Computed values

| crystal | case | theory | vacuum work function [eV] |
|---|---|---|---|
| CuPd2V | (110)-oriented film, ≈8-Å-thick layer | PBEsol | 4.75 |